{"compound": "an O dangling bond (backed by one Si) with F in place of the O near the interface of amorphous SiO2 on monolayer MoS2", "system": "1.5 Å into the amorphous SiO2 from interface 1", "method": "HISS", "remark": "one site in one model; not checked against measurements", "passivation reaction energy (negative if exothermic) exchanging atoms with F2 molecules and O2 molecules (Fermi level at mid-gap of monolayer MoS2) [eV]": -2.98}